Calculated properties

We ran HSE06 on monoclinic ordered In$_{0.4}$Ga$_{0.6}$P (#8) and found that its shortest P nearest-neighbour distance is 2.359 Å and its first-shell P bond distance (max.) is 2.545 Å. When trigonal SnCd$_2$S$_2$Te (#156) is calculated with r2SCAN, the calculated bandgap energy is 0.00 eV. We ran r2SCAN on orthorhombic Ru$_6$TiSi$_5$ (#65) (-1% uniaxial strain along [010]) and found that its a-axis lattice constant is 4.167 Å, its unit-cell parameter b is 12.34 Å, its cell parameter along the c axis is 5.876 Å, its mass per unit volume is 8.735 g cm⁻³, its nearest-neighbor distance averaged over all atoms is 2.505 Å and its shortest Ru nearest-neighbour distance is 2.485 Å. When tetragonal HfSi$_5$N$_8$ (#82) (+3% biaxial strain in the (001) plane) is calculated with evGW0@r²SCAN, the calculated bandgap energy is 4.84 eV. We ran PBEsol on monoclinic NiSr$_2$I (#11) and found that its mean Ni-site bond distance (CN = 9) is 3.003 Å. When rhombohedral In$_4$CdP$_4$S (#160) (+2% biaxial strain in the (0001) plane, other dimensions held) is calculated with PBEsol, the hole eff. mass (directional harmonic avg.) is 0.104 m_e, the strain energy per atom is 9.183 meV atom⁻¹ and the ⟨σ$_∥$⟩ (tension positive) is 2.861 GPa. We ran SevenNet-l3i5+D3(BJ) (machine-learned potential) on tetragonal C$_8$H$_{32}$N$_4$O$_{16}$P$_4$ (#82) (at 4 GPa) and found that its minimum optical phonon frequency ω$_{min}$ at the Γ point (imaginary modes negative) is 55.84 cm^-1. When tetragonal VCa$_2$O$_4$ (#122) (spins alternating (001) planes) is calculated with PBEsol, the onset of the high-absorption region (α ≥ 10/μm) is 4.007 eV, the reflectivity at 589 nm is 12.17 %, the n(589 nm) is 2.071, the k (589 nm) is 0.024, the n(193 nm) is 1.993 and the k (193 nm) is 1.068. When unstrained Mn2B (phase not stated) is measured, the band gap is 0 eV (a metal, no gap). When tetragonal Mn$_2$B (#140) (-1.5% uniaxial strain along [100]) is calculated with LDA, the calculated bandgap energy is 0.00 eV. When tetragonal Pt$_3$CoLa$_2$Ge$_4$ (#115) (spins alternating (001) planes) is calculated with r2SCAN, the net magnetization is 0.00 μB per atom. When Mn3CoGa4 (P4/mmm) (+2% biaxial strain in the (110) plane) is calculated with BEEF-vdW, the net magnetization is 0.92 μB per atom. We ran PBEsol on tetragonal Np (#129) (+3.6% biaxial strain in the (001) plane, other dimensions held) and found that its density of electronic states g(E) within roughly 0.2 eV on either side of the Fermi level is 2.722 states/eV per atom, its Fermi velocity averaged over the Fermi surface is 1.767 10⁵ m/s, its strain energy per atom is 80.86 meV atom⁻¹ and its ⟨σ$_∥$⟩ (tension positive) is 17.86 GPa. When HfO2 (phase not stated) is measured, the refractive index is 1.95 (infrared). We ran HSE06+BSE on orthorhombic-I HfO2 (Pbca) and found that its refractive index at 589 nm including excitonic effects is 2.220. When C4H4TlI3N2 (P-1) (at 2 GPa) is calculated with N12 (remark: doubtful), the electron effective mass m* is 1.21 m_e. When tetragonal ZrSrBaS$_4$ (#107) is calculated with r2SCAN, the average volume per atom is 27.2 Å³/atom. We ran rSCAN on Ti5In4Ga (P4/mmm) and found that its density of electronic states g(E) within roughly 0.2 eV on either side of the Fermi level is 0.733 states/eV per atom. When RbCuWO4 (I-4) (+3% biaxial strain in the (001) plane) is calculated with PBEsol, the strain energy per atom is 3.740 meV atom⁻¹ and the ⟨σ$_∥$⟩ (tension positive) is 1.245 GPa. When monoclinic TiLa$_4$AsTe$_2$ (#10) is calculated with LDA, the net magnetization is 0.39 μB per atom. When rhombohedral WY$_6$S$_{12}$ (#148) (-0.8% biaxial strain in the (0001) plane) is calculated with MACE-MPA-0 (machine-learned potential), the average volume per atom is 23.2 Å³/atom. When monoclinic Cu$_2$USr$_2$S$_5$ (#12) (+3% uniaxial strain along [001]) is calculated with HISS, the calculated bandgap energy is 1.71 eV. When Pd2NiSi4 (C2/m) is calculated with MACE-MPA-0 (machine-learned potential), the K$_0$ is 133 GPa. When Nd2CuO4 (I4/mmm) is calculated with PBEsol+SOC, the net magnetization is 0.79 μB per atom. When rhombohedral ordered Cd$_{0.5}$Zn$_{0.5}$Te (#160) (-3% biaxial strain in the (0001) plane, other dimensions held) is calculated with bond-order (force field) (remark: without LO-TO splitting), the ω$_{max}$(Γ) is 242 cm^-1. We ran r2SCAN on Ti2NbSn (Cmcm) and found that its density of electronic states g(E) within roughly 0.2 eV on either side of the Fermi level is 0.851 states/eV per atom.